CaGe in Cmcm | r2SCAN+rVV10 | modulus of elasticity in shear: 39 GPa | modulus of elasticity: 94 GPa
CdMgSi2P4 in I-4 | r2SCAN+rVV10 | modulus of elasticity in shear: 40 GPa | modulus of elasticity: 103 GPa
Sn5Mg9 in P63/m | r2SCAN | modulus of elasticity in shear: 27 GPa | modulus of elasticity: 69 GPa
Cu3POSe3 in Cm | r2SCAN | modulus of elasticity in shear: 22 GPa | modulus of elasticity: 59 GPa
Zn3Se2S in Cc | r2SCAN+rVV10 | modulus of elasticity in shear: 32 GPa | modulus of elasticity: 83 GPa
Cd3PdBa3 in Imm2 | r2SCAN | modulus of elasticity in shear: 10 GPa | modulus of elasticity: 25 GPa
FeSi-type ZrSb | r2SCAN | modulus of elasticity in shear: 61 GPa | modulus of elasticity: 155 GPa
Cs2GaF5 in P4/mmm | r2SCAN+rVV10 | modulus of elasticity in shear: 16 GPa | modulus of elasticity: 41 GPa
Pt2Pd3La in P6/mmm | r2SCAN | modulus of elasticity in shear: 56 GPa | modulus of elasticity: 151 GPa
Pt2MnSc in I4/mmm | r2SCAN | modulus of elasticity in shear: 42 GPa | modulus of elasticity: 115 GPa
Hf3Si2 in P4/mbm | PBEsol | modulus of elasticity in shear: 101 GPa | modulus of elasticity: 248 GPa
Rh7BiBa8F40 in P-1 | r2SCAN | modulus of elasticity in shear: 25 GPa | modulus of elasticity: 61 GPa
KC3O4N3 in C2/m | r2SCAN+rVV10 | modulus of elasticity in shear: 12 GPa | modulus of elasticity: 32 GPa
Mg4Te3Se in Pmm2 | r2SCAN+rVV10 | modulus of elasticity in shear: 14 GPa | modulus of elasticity: 38 GPa
Sc5GeS5 in C2/m | r2SCAN | modulus of elasticity in shear: 58 GPa | modulus of elasticity: 142 GPa
AlBe4Cr in P-3m1 | r2SCAN | modulus of elasticity in shear: 128 GPa | modulus of elasticity: 280 GPa
In3Sc9N2 in P-3m1 | r2SCAN+rVV10 | modulus of elasticity in shear: 57 GPa | modulus of elasticity: 143 GPa
Zr11CeO24 in Cm | r2SCAN | modulus of elasticity in shear: 69 GPa | modulus of elasticity: 185 GPa
Rh2SrGe2 in I4/mmm | r2SCAN | modulus of elasticity in shear: 60 GPa | modulus of elasticity: 147 GPa
In2BeSiN4 in I-4 | r2SCAN | modulus of elasticity in shear: 100 GPa | modulus of elasticity: 253 GPa
ReVO4 in C2/m | r2SCAN | modulus of elasticity in shear: 126 GPa | modulus of elasticity: 325 GPa
antiperovskite BiCa3N in Pm-3m | r2SCAN | modulus of elasticity in shear: 52 GPa | modulus of elasticity: 120 GPa
SrB2S4 in P21/c | r2SCAN | modulus of elasticity in shear: 28 GPa | modulus of elasticity: 71 GPa
Bi3Se2S2 in C2/m | PBEsol | modulus of elasticity in shear: 7 GPa | modulus of elasticity: 21 GPa
BaTl2O2 in R-3m | r2SCAN+U+rVV10 | modulus of elasticity in shear: 15 GPa | modulus of elasticity: 40 GPa
Y4Al2O9 in P21/c | r2SCAN+rVV10 | modulus of elasticity in shear: 70 GPa | modulus of elasticity: 182 GPa
Zn4CdTe5 in I-4 | r2SCAN | modulus of elasticity in shear: 22 GPa | modulus of elasticity: 58 GPa
Ni5(TeO3)4Cl2 in C2/c | r2SCAN+U+rVV10 | modulus of elasticity in shear: 27 GPa | modulus of elasticity: 69 GPa
Bi2Au2Ca3 in Cmmm | r2SCAN+rVV10 | modulus of elasticity in shear: 20 GPa | modulus of elasticity: 53 GPa
CrInBa3O6 in R-3c | r2SCAN | modulus of elasticity in shear: 53 GPa | modulus of elasticity: 138 GPa
Pd5Co6 in P-1 | r2SCAN | modulus of elasticity in shear: 46 GPa | modulus of elasticity: 127 GPa
Ni12Mn3W in Im-3m | r2SCAN | modulus of elasticity in shear: 105 GPa | modulus of elasticity: 267 GPa